First-principles data

When hexagonal In₃CuY₈ (#186) is calculated with r2SCAN meta-GGA, the enthalpy of formation is -0.42 eV per atom.
We ran r²SCAN+rVV10 on Cs2AuH (Cmcm) and found that its enthalpy of formation is -0.28 eV per atom.
When Ni12PtSb3 (P4/mmm) is calculated with r2SCAN meta-GGA, the enthalpy of formation is -0.08 eV per atom.
We ran r2SCAN meta-GGA on orthorhombic InZn₃Sr₃ (#63) and found that its enthalpy of formation is -0.32 eV per atom.
We ran r2SCAN meta-GGA on orthorhombic Mn₂Y₅C₇ (#65) and found that its enthalpy of formation is -0.38 eV per atom.
When GdPtSb (F-43m) is calculated with r2SCAN meta-GGA, the enthalpy of formation is -1.30 eV per atom.
When tetragonal Ga₃In₄AgBa₂ (#115) is calculated with r2SCAN meta-GGA, the enthalpy of formation is -0.46 eV per atom.
When NbCo4Al5 (P4/mmm) is calculated with r2SCAN meta-GGA, the enthalpy of formation is -0.50 eV per atom.
We ran r²SCAN+rVV10 on Y8SbTe4Se3 (R-3m) and found that its enthalpy of formation is -1.73 eV per atom.
When orthorhombic ZnCo₆Ti₅ (#71) is calculated with r2SCAN meta-GGA, the enthalpy of formation is -0.38 eV per atom.
We ran r²SCAN+U on monoclinic Pu₃LaCs₂O₁₂ (#12) and found that its enthalpy of formation is -2.70 eV per atom.
When cubic GaAg₂Sc (#216) is calculated with r2SCAN meta-GGA, the enthalpy of formation is -0.28 eV per atom.